Calculations on CuScOS (P4/nmm) with r²SCAN yield a calculated smallest direct gap of 1.88 eV.
With r²SCAN, we obtain for SrRhZn (Pnma, No. 62) a spectral width of the hyperbolic regime of 0.00 eV and a mean ε2 over 800–2500 nm (interband only, no Drude term) of 28.
With r2SCAN+rVV10, we obtain for RbTl2ZrI8 (P-1) a principal EFG component Vzz at the Rb site of -1.05 ×10²¹ V/m², an EFG asymmetry (Rb) of 0.17, a magnitude of e²qQ/h at the Rb site of 3.39 MHz, a frequency of the uppermost Rb NQR line of 1.70 MHz, a principal EFG component Vzz at the Tl site of -11.3 ×10²¹ V/m² and an EFG asymmetry (Tl) of 0.45.
Calculations on Ni2IrTe6 (C2/m, No. 12) with r2SCAN+rVV10 (remark: metallic, and in good metals electrons carry most of the heat) yield a ratio of bulk to shear moduli (K/G) of 1.82, a compressional wave velocity of 3.35 km s⁻¹, a transverse wave speed cT of 1.88 km s⁻¹, an average acoustic velocity of 2.10 km s⁻¹, a Debye characteristic temperature of 218 K and a κL,min of 0.48 W/m·K.
Calculations on Mg3Sn5 (P4/mmm, No. 123) with r²SCAN yield a first-neighbor distance r(Mg–Sn) of 3.15 Å.
With r²SCAN, we obtain for CrPd2Pt8 (C2/m) a shear modulus G of 73.5 GPa, a Young's modulus (Y) of 200 GPa, a Poisson's coefficient ν of 0.36, a ρ_calc of 18.3 g/cm^3, a bulk modulus under hydrostatic loading of 240 GPa and a universal anisotropy of 0.33.
Calculations on AgNO3 (Pbca) with r²SCAN yield an Ag 4d orbital occupancy per atom of 9.9, a centroid of the occupied Ag 4d PDOS (E_VBM = 0) of -1.64 eV, a N 2p orbital occupancy per atom of 1.8, a centroid of the occupied N 2p PDOS (E_VBM = 0) of -8.81 eV, an O 2p orbital occupancy per atom of 4.5 and a centroid of the occupied O 2p PDOS (E_VBM = 0) of -4.41 eV.
With r2SCAN+rVV10, we obtain for sodium tetrachlorobismuthate (NaBiCl4) (C2/c, No. 15) an energy above the convex hull of 24 meV/atom, a cohesion energy of 3.00 eV per atom, a ρ_calc of 3.49 g/cm^3 and a ΔHf (incl. SOC) of -1.442 eV per atom.
With r²SCAN, we obtain for CaB2C6 (Fmm2, No. 42) a mean Bader effective charge QB of Ca of 1.54 e, a mean Bader effective charge QB of B of 1.99 e and a mean Bader effective charge QB of C of -0.92 e.
Calculations on InTi4N2S (P-6m2, No. 187) with r²SCAN yield a Fermi-level density of states of 0.52 per eV per atom.
Calculations on HfAgSi (P-6m2, No. 187) with r²SCAN yield a L* (CIELAB colour) of 76, a redness (a*) of 1, a CIELAB b* of 1 and a chroma in the CIE L*a*b* colour space of 2.
Calculations on TlPuSe4 (P4/nbm, No. 125) with r2SCAN+rVV10 shifted to the HSE06 gap yield a n∞ of 2.89, a clamped-ion dielectric permittivity ε(∞) of 8.34, a refractive index at 589 nm of 3.04, a Δn(λ → ∞) of 0.516, a birefringence at 589 nm of 0.366 and a photon energy hν at the 1 per micron onset of direct absorption of 1.74 eV.